Simulation summary

| Crystal | System | Theory | Remark | Total electron-impact ionization cross section at 70 eV [Å²] | Total electron-impact ionization cross section at 100 eV [Å²] | Total electron-impact ionization cross section at 200 eV [Å²] | Total electron-impact ionization cross section at 500 eV [Å²] | Total electron-impact ionization cross section at 1000 eV [Å²] |
|---|---|---|---|---|---|---|---|---|
| gaseous BMe(AsH3) | name: (arsine)(methyl)boron | binary-encounter-Bethe (BEB) theory on G0W0 levels//ωB97X-D3(BJ) | not checked against measurements; a ground state's spin is unsure | 11.4 | 10.6 | 7.88 | 4.40 | 2.61 |
| gaseous SbCl3(NMe3) | name: trichloro(trimethylamine)antimony | binary-encounter-Bethe (BEB) theory on G0W0 levels//ωB97X-D3(BJ) | not checked against measurements | 26.5 | 25.3 | 19.5 | 11.1 | 6.68 |
| gaseous Si(NH2)(OMe) | name: amido(methoxo)silicon | binary-encounter-Bethe (BEB) theory on G0W0 levels//ωB97X-D3(BJ) | not checked against measurements | 10.9 | 10.6 | 8.46 | 4.97 | 3.01 |
| gaseous Ir(allyl)(CO)3 | name: (allyl)tricarbonyliridium | binary-encounter-Bethe (BEB) theory on G0W0 levels//ωB97X-D3(BJ) | not checked against measurements | 23.4 | 23.2 | 19.0 | 11.5 | 7.03 |
| gaseous GeHBr2 | name: dibromogermyl radical | binary-encounter-Bethe (BEB) theory on G0W0 levels//ωB97X-D3(BJ) | not checked against measurements | 12.6 | 11.6 | 8.49 | 4.68 | 2.76 |
| gaseous GeMe3(OMe) | name: methoxytrimethylgermane | binary-encounter-Bethe (BEB) theory on G0W0 levels//ωB97X-D3(BJ) | not checked against measurements | 18.0 | 17.4 | 13.7 | 8.00 | 4.83 |
| gaseous SbH(tBu)2 | name: bis(tert-butyl)hydridoantimony | binary-encounter-Bethe (BEB) theory on G0W0 levels//ωB97X-D3(BJ) | not checked against measurements | 29.5 | 28.1 | 21.6 | 12.4 | 7.42 |
| gaseous AgCl(N2) | name: chloro(dinitrogen)silver | binary-encounter-Bethe (BEB) theory on G0W0 levels//ωB97X-D3(BJ) | not checked against measurements | 12.2 | 12.0 | 9.91 | 6.05 | 3.73 |